First-principles data

compound & symmetry & method & remark & total magnetic moment per atom [Bohr magnetons per atom] \\
\hline
LiRh6Si4 & P-6m2 & DFT-r2SCAN & - & 0.00 \\
Sm4PtCd & F-43m & DFT-r2SCAN & 4f moments left out & 0.00 \\
perovskite H3LiNi & - & DFT-PBE & - & 0.00 \\
FeLa2NiO6 & C2/m & r2SCAN+U & the magnetic order is undecided & 0.60 \\
Bi2LuY & R-3m & DFT-r2SCAN & - & 0.00 \\
ErIrSn & P-62m & DFT-PBE & 4f moments left out & 0.00 \\
elpasolite CrF6K2Na & - & r2SCAN+rVV10 & - & 0.00 \\
IrPd8Tm & P4/m & DFT-r2SCAN & 4f moments left out; the magnetic order is undecided & 0.05 \\
Mg3O4Ti & P2/c & DFT-r2SCAN & - & 0.00 \\
FeThI5Br & P-1 & r2SCAN+U+rVV10 & - & 0.00 \\
Cd2SiTe4 & I-4 & DFT-r2SCAN & - & 0.00 \\
CuPY & P63/mmc & DFT-r2SCAN & - & 0.00 \\